Simulation summary

[r²SCAN with spin–orbit coupling] K2PbBe2F8 (space group R-3m): valence-band spin-splitting energy = 0.00 meV, valence-band spin-splitting strength αv = 0.00 eV Å, spin splitting ΔCB = 0.00 meV, spin-splitting coefficient αCB = 0.00 eV Å
[r²SCAN with spin–orbit coupling] YSiBO₅ (space group P3₁): valence-band spin-splitting energy = 0.00 meV, spin splitting ΔCB = 0.00 meV
[r²SCAN with spin–orbit coupling] C11H15NO5 (space group P-1): valence-band spin-splitting energy = 0.00 meV, valence-band spin-splitting strength αv = 0.00 eV Å, spin splitting ΔCB = 0.00 meV, spin-splitting coefficient αCB = 0.00 eV Å
[r²SCAN with spin–orbit coupling] Na₃LiZr₂S₆ (space group C2/m): valence-band spin-splitting energy = 0.00 meV, valence-band spin-splitting strength αv = 0.00 eV Å, spin splitting ΔCB = 0.00 meV, spin-splitting coefficient αCB = 0.00 eV Å
[r²SCAN with spin–orbit coupling] As2S3 (space group Pnma): valence-band spin-splitting energy = 0.00 meV, valence-band spin-splitting strength αv = 0.00 eV Å, spin splitting ΔCB = 0.00 meV, spin-splitting coefficient αCB = 0.00 eV Å
[r²SCAN with spin–orbit coupling] BaSrB2O5 (space group P21/c): valence-band spin-splitting energy = 0.00 meV, valence-band spin-splitting strength αv = 0.00 eV Å, spin splitting ΔCB = 0.00 meV, spin-splitting coefficient αCB = 0.00 eV Å
[r²SCAN with spin–orbit coupling] GaTiVO₆ (space group P4₂nm): valence-band spin-splitting energy = 0.00 meV, spin splitting ΔCB = 0.00 meV
[r²SCAN with spin–orbit coupling] Nb₃SI₄Br₃ (space group P3m1): valence-band spin-splitting energy = 4 meV, spin splitting ΔCB = 8 meV
[r²SCAN with spin–orbit coupling] MgSnTeO₆ (space group P321): valence-band spin-splitting energy = 5 meV, spin splitting ΔCB = 0.00 meV
[r²SCAN with spin–orbit coupling] NaCdPS₄ (space group I4̄): valence-band spin-splitting energy = 0.00 meV, spin splitting ΔCB = 0.00 meV
[r²SCAN with spin–orbit coupling] C10H17ON (space group P1): valence-band spin-splitting energy = 0.00 meV, spin splitting ΔCB = 3 meV
[r²SCAN with spin–orbit coupling] C₃H₇N₃O₃S (space group P2₁/c): valence-band spin-splitting energy = 0.00 meV, valence-band spin-splitting strength αv = 0.00 eV Å, spin splitting ΔCB = 0.00 meV, spin-splitting coefficient αCB = 0.00 eV Å
[r²SCAN with spin–orbit coupling] Ag₅PSe₄Br₂ (space group Amm2): valence-band spin-splitting energy = 7 meV, spin splitting ΔCB = 0.00 meV, spin-splitting coefficient αCB = 0.10 eV Å
[r²SCAN with spin–orbit coupling] Na3PtGa3O8 (space group R-3m): valence-band spin-splitting energy = 0.00 meV, valence-band spin-splitting strength αv = 0.00 eV Å, spin splitting ΔCB = 0.00 meV, spin-splitting coefficient αCB = 0.00 eV Å
[r²SCAN with spin–orbit coupling] CuAuGa₂O₄ (space group P6̄m2): valence-band spin-splitting energy = 5 meV, valence-band spin-splitting strength αv = 0.07 eV Å, spin splitting ΔCB = 0.00 meV
[r²SCAN with spin–orbit coupling] C₁₈H₁₄Cl₂N₂Zn (space group P1̄): valence-band spin-splitting energy = 0.00 meV, valence-band spin-splitting strength αv = 0.00 eV Å, spin splitting ΔCB = 0.00 meV, spin-splitting coefficient αCB = 0.00 eV Å
[r²SCAN with spin–orbit coupling] AuAlSe₂ (space group C2): valence-band spin-splitting energy = 64 meV, spin splitting ΔCB = 110 meV
[r²SCAN with spin–orbit coupling] C6H6S5 (space group P21/c): valence-band spin-splitting energy = 0.00 meV, valence-band spin-splitting strength αv = 0.00 eV Å, spin splitting ΔCB = 0.00 meV, spin-splitting coefficient αCB = 0.00 eV Å
[r²SCAN with spin–orbit coupling] C8H8O14P2Sn4 (space group P21/c): valence-band spin-splitting energy = 0.00 meV, valence-band spin-splitting strength αv = 0.00 eV Å, spin splitting ΔCB = 0.00 meV, spin-splitting coefficient αCB = 0.00 eV Å
[r²SCAN with spin–orbit coupling] C₁₆H₁₇NO₂ (space group P1̄): valence-band spin-splitting energy = 0.00 meV, valence-band spin-splitting strength αv = 0.00 eV Å, spin splitting ΔCB = 0.00 meV, spin-splitting coefficient αCB = 0.00 eV Å
[r²SCAN with spin–orbit coupling] TlNO₂ (space group P3₁21): valence-band spin-splitting energy = 11 meV, spin splitting ΔCB = 35 meV, spin-splitting coefficient αCB = 0.25 eV Å
[r²SCAN with spin–orbit coupling] ordered K₀.₅Na₀.₅I (space group R3̄m): valence-band spin-splitting energy = 0.00 meV, valence-band spin-splitting strength αv = 0.00 eV Å, spin splitting ΔCB = 0.00 meV, spin-splitting coefficient αCB = 0.00 eV Å
[r²SCAN with spin–orbit coupling] CaTiF₆ (space group R3̄): valence-band spin-splitting energy = 0.00 meV, valence-band spin-splitting strength αv = 0.00 eV Å, spin splitting ΔCB = 0.00 meV, spin-splitting coefficient αCB = 0.00 eV Å
[r²SCAN with spin–orbit coupling] Tl₂Ca₃Br₈ (space group C2/m): valence-band spin-splitting energy = 0.00 meV, valence-band spin-splitting strength αv = 0.00 eV Å, spin splitting ΔCB = 0.00 meV, spin-splitting coefficient αCB = 0.00 eV Å
[r²SCAN with spin–orbit coupling] CsNbMoO₆ (space group P3): valence-band spin-splitting energy = 0.00 meV, spin splitting ΔCB = 47 meV
[r²SCAN with spin–orbit coupling] LiPbNpO₅ (space group C2/c): valence-band spin-splitting energy = 0.00 meV, valence-band spin-splitting strength αv = 0.00 eV Å, spin splitting ΔCB = 0.00 meV, spin-splitting coefficient αCB = 0.00 eV Å
[r²SCAN with spin–orbit coupling] Ca3AlN3 (space group Cmcm): valence-band spin-splitting energy = 0.00 meV, valence-band spin-splitting strength αv = 0.00 eV Å, spin splitting ΔCB = 0.00 meV, spin-splitting coefficient αCB = 0.00 eV Å
[r²SCAN with spin–orbit coupling] CrVO4-type AlPO₄: valence-band spin-splitting energy = 0.00 meV, valence-band spin-splitting strength αv = 0.00 eV Å, spin splitting ΔCB = 0.00 meV, spin-splitting coefficient αCB = 0.00 eV Å
[r²SCAN with spin–orbit coupling] Rb₂TeCl₄F₂ (space group C2/m): valence-band spin-splitting energy = 0.00 meV, valence-band spin-splitting strength αv = 0.00 eV Å, spin splitting ΔCB = 0.00 meV, spin-splitting coefficient αCB = 0.00 eV Å
[r²SCAN with spin–orbit coupling] TlVO₂F₂ (space group P2₁/m): valence-band spin-splitting energy = 0.00 meV, valence-band spin-splitting strength αv = 0.00 eV Å, spin splitting ΔCB = 0.00 meV, spin-splitting coefficient αCB = 0.00 eV Å
[r²SCAN with spin–orbit coupling] C₁₆H₁₃ClO₂ (space group P2₁): valence-band spin-splitting energy = 0.00 meV, spin splitting ΔCB = 0.00 meV
[r²SCAN with spin–orbit coupling] Cs2TlGaCl6 (space group Fm-3m): valence-band spin-splitting energy = 0.00 meV, valence-band spin-splitting strength αv = 0.00 eV Å, spin splitting ΔCB = 0.00 meV, spin-splitting coefficient αCB = 0.00 eV Å